First-principles data

r2SCAN+rVV10 gives Be-Ti co-doped wurtzite AlN with 16.7% Be and 16.7% Ti on the cation sites (stress-free, one quasi-random Al32Be8Ti8N48 cell, single domain) (remark: this method missed its lab check) a d33 of 12.5 pm/V, a d31 of -4.1 pm/V, a d15 of -0.9 pm/V and a d33,f (clamped film, along c) of 8.63 pm/V.
HSE gives polar orthorhombic (Pca2_1) ZrO2, Si on 3.12% of cation sites, uncompensated O vacancies on 1.56% of O sites (stress-free, one quasi-random Zr31SiO63 cell, single domain, axis 1 the long one and 3 along the polarization as counted from fluorite) (remark: not checked against measurements) a d33 of -2.5 pm/V, a d31 of -4.1 pm/V, a d32 of -1.8 pm/V, a d15 of -4.7 pm/V, a d24 of 11.5 pm/V and a d33,f (clamped film, along c) of -4.08 pm/V.
LDA predicts that wurtzite GaN with Zn on 16.7% of the cation sites and Zr on 16.7% of the cation sites (stress-free, one quasi-random Ga32Zn8Zr8N48 cell, single domain) (remark: the same calculation in r2SCAN+rVV10 missed its lab check) has a d33 of 11.3 pm/V, a d31 of -4.5 pm/V, a d15 of -4.2 pm/V and a d33,f (clamped film, along c) of 7.26 pm/V.
GGA-PBEsol gives Ca-Nb co-doped wurtzite GaN with 4.17% Ca and 2.08% Nb on the cation sites (stress-free, one quasi-random Ga45Ca2NbN48 cell, single domain) (remark: the same calculation in r2SCAN+rVV10 missed its lab check) a d33 of 3.5 pm/V, a d31 of -1.7 pm/V, a d15 of -3.5 pm/V and a d33,f (clamped film, along c) of 2.47 pm/V.
r²SCAN gives wurtzite AlN with Mg on 12.5% of the cation sites and Mo on 4.17% of the cation sites (stress-free, one quasi-random Al40Mg6Mo2N48 cell, single domain) (remark: the same calculation in r2SCAN+rVV10 missed its lab check) a d33 of 8.3 pm/V, a d31 of -3.0 pm/V, a d15 of -2.3 pm/V and a d33,f (clamped film, along c) of 6.09 pm/V.
GGA-PBEsol gives Pca2₁ ZrO2 with 6.25% Ga on cation sites and 3.12% F on anion sites (stress-free, one quasi-random Zr30Ga2O62F2 cell, single domain, axis 1 the long one and 3 along the polarization as counted from fluorite) (remark: not checked against measurements) a d33 of -2.2 pm/V, a d31 of -4.4 pm/V, a d32 of -2.8 pm/V, a d15 of -6.3 pm/V, a d24 of 11.6 pm/V and a d33,f (clamped film, along c) of -4.37 pm/V.
r2SCAN+rVV10 gives wurtzite GaN with Li on 8.33% of the cation sites and Hf on 16.7% of the cation sites (stress-free, one quasi-random Ga36Hf8Li4N48 cell, single domain) (remark: this method missed its lab check) a d33 of 9.0 pm/V, a d31 of -3.3 pm/V, a d15 of -3.7 pm/V and a d33,f (clamped film, along c) of 6.20 pm/V.
GGA-PBEsol predicts that polar orthorhombic (Pca21) Hf0.5Zr0.5O2 with Si on 3.12% of the cation sites and uncompensated vacancies on 3.12% of the O sites (stress-free, one quasi-random Zr16Hf15SiO62 cell, single domain, axis 1 the long one and 3 along the polarization as counted from fluorite) (remark: not checked against measurements) has a d33 of -1.6 pm/V, a d31 of -2.6 pm/V, a d32 of -3.4 pm/V, a d15 of -2.0 pm/V, a d24 of 8.0 pm/V and a d33,f (clamped film, along c) of -3.43 pm/V.